tetragonal VCu (space group P4/mmm) by r²SCAN -> average DOS within approximately ±0.2 eV of the Fermi level 1.185 states/eV per atom, ⟨vF⟩ 3.798 10⁵ m/s
Y3Te2S2 (space group C2/m) by PET-MAD-S 1.6 (machine-learned potential) -> softest optical mode frequency at q = 0 (negative if unstable) 69.80 cm⁻¹